Computed values

Q: What does HSE06 (relaxed in HSE06) give for interstitial molecular N2 in amorphous gallium zinc oxide (Ga:Zn = 1:1) (site adjoining a void, optimized at q = 0 to molecular N2, one N with no M–N bond, the other with a 2.21 Å bond to Zn, εF at the CBM, chemical potential from N2 gas) (remark: a learned potential made the glass; not checked against measurements; without dispersion; one site in one model)?
A: The E_f (q = 0) is 0.95 eV.

Q: What does HSE06-D3//r2SCAN+rVV10 give for GaMe3 adsorbed on GaN(0001), with NH2 on three in four of the top Ga atoms and NH3 on the rest (associative (non-dissociative) adsorption at 0.95 nm⁻²) (remark: not checked against measurements; the slab has an unscreened polarization field)?
A: The E_slab+ads − E_slab − E_ads,free is -0.81 eV.

Q: What does rev-vdW-DF2 give for CH2CCHCHCHCHCC adsorbed on Si-terminated PtSi(011) (axes b < a < c)?
A: The d_min(C–Si), adsorbate C to surface Si is 1.79 angstrom and the max. C-C bond length (adsorbate) is 1.53 angstrom.

Q: What does r2SCAN on HSE06 geometries give for Vac_As in zinc-blende gallium arsenide (F-43m) (charge +2, spin 1/2, about C3v symmetry, nucleus: Ga with 3 As at 2.41 to 2.42 Å, with the most spin, mean of 3 alike) (remark: this charge is never the stable one; the isotropic part lacks core polarization; in a test radical the isotropic part was over 25% off the all-electron value)?
A: The A_iso(⁶⁹Ga) is 110 MHz and the axial hyperfine coupling constant b of ⁶⁹Ga (with A∥ = a + 2b) is 33.7 MHz.